C$_2$H$_{10}$N$_2$O$_6$P$_2$Zn$_2$ in P2$_1$/c, V$_\text{P}$ defect
functional: r²SCAN+rVV10 with HSE06 band edges
0–0 transition energy for hole capture starting from charge state -2: 3.78 eV
structural relaxation energy after a defect of charge -2 captures a hole: 1.27 eV
mean phonon energy ħω for hole capture at q = -2: 56 meV
classical nonradiative hole-trapping barrier (defect charge -2 before capture): 1.25 eV
PL peak position for radiative hole capture by the -2 charge state: 2.52 eV
PL band width W(300 K) for hole capture by the -2 state: 0.70 eV